L12 Pt3In(111) surface, t_film = 9.2 Å | r2SCAN+D3(BJ)+SOC | surface energy γ: 1.91 J/m2
Ga2 Pd1 Y1(010) surface (Cmcm), t_film = 15.0 Å | DFT (PBEsol) | surface energy γ: 1.29 J/m2
O4 Pt3(111) surface (Pm-3n), t_film = 8.1 Å | DFT (PBEsol) | surface energy γ: 1.66 J/m2
Ca1 Sn1 Sr1(110) surface (F-43m), t_film = 16.3 Å | hybrid DFT (HSE06) | surface energy γ: 0.57 J/m2
Ta5 W1(110) surface (P4/mmm), t_film = 6.9 Å | HISS (remark: doubtful: it includes the strain energy of another functional's geometry) | surface energy γ: 3.01 J/m2
Ga4NP2As (Cm), (010) surface, 9.3 Å film | PET-OMAD-S (machine-learned potential) | surface energy γ: 0.68 J/m2
Pd4SiP (I41/amd), (110) surface, 8.0 Å film | DFT (PBEsol) | surface energy γ: 1.18 J/m2
Al2 Si1 Zr1(100) surface (I4/mmm), t_film = 9.6 Å | DFT (LDA) (remark: doubtful: it includes the strain energy of another functional's geometry) | surface energy γ: 1.80 J/m2